Simulation summary

a free-standing (111) film of 5 cation layers cut from polar orthorhombic (Pca21) Hf0.5Zr0.5O2, polar axis c, Hf and Zr in alternate planes, with 2 H2O taken up on each face per 45 Å² cell by r2SCAN+rVV10 (remark: not checked against measurements; includes the effect of the field from its faces' net charge) => excess stress per surface in the direction of the 7.14 Å cell edge (positive values tensile) -0.63 N/m, excess stress per surface transverse to the 7.14 Å cell edge (positive values tensile) 0.20 N/m, unsigned excess shear stress τ per film face along the cell's 7.14 Å side 0.38 N/m